Simulation summary

At the PBEsol level, the BaTiV2O8 (10-10) surface (space group #164) (4.8 Å film) shows an E_surf of 1.8 J/m2.
At the r2SCAN level, the (001) surface of Li2TeS3 (space group P21/c) (11.5 Å film) (remark: doubtful: it includes the strain energy of another functional's geometry) shows an E_surf of 0.2 J/m2.
According to r²SCAN+D3(BJ), the (110) surface of MgScCu2 (space group Fm-3m) (6.7 Å film) has an E_surf of 1.6 J/m2.
At the r²SCAN+SOC level, the TiTa (1 0 0) surface (space group #129) (11.4 Å film) shows an E_surf of 2.1 J/m2.
At the PBEsol+D3(BJ) level, the Ag2ClBr (0 1 0) surface (space group #42) (11.8 Å film) (remark: doubtful: it includes the strain energy of another functional's geometry) shows an E_surf of 0.2 J/m2.
According to PBEsol, the SrPd5Bi2 (0 0 1) surface (space group #71) (11.5 Å film) has an E_surf of 1.0 J/m2.
At the LDA level, the SrMgAu (0 0 1) surface (space group #62) (17.8 Å film) (remark: doubtful: it includes the strain energy of another functional's geometry) shows an E_surf of 1.0 J/m2.
At the r²SCAN+rVV10 level, the Ta2Cr (0 0 1) surface (space group #139) (9.7 Å film) shows an E_surf of 3.0 J/m2.